Calculated properties

| formula | case | theory | remark | result |
|---|---|---|---|---|
| α-cristobalite SiO2(101) with 4.9 single silanols per nm² | band of the Si-O stretch of OH bonded to Si (mixed with the motion of the slab's own bonds; the higher in wavenumber of 2 such; one mode per cell) at the reacting site after the step O-SiH3* + H2O → O-SiH2(OH)* + H2 (earlier: SiH3(NiPr2) binds at O-H and loses NiPr2 as HNiPr2), 1.6 nm² cell | r²SCAN+rVV10 | the product may have lower forms | ⟨d⟩ of the stretching bonds 1.616 Å; Cartesian spring constant between the bonded atoms along the internuclear axis 28.1 eV/Å²; band composition (share of the assigned motion) 70 % |
| (2×1) reconstruction of clean Si(001) | band of the antisymmetric Si-H stretch of SiH2 bonded to Ge and Si (one mode per cell) at the reacting site after the step Si2H6(g) → Si2H5* + H* (at neighbouring atoms of two dimers in one row (bare Si and bare Ge)), 2.4 nm² cell | rev-vdW-DF2 | the product may have lower forms | ⟨d⟩ of the stretching bonds 1.498 Å |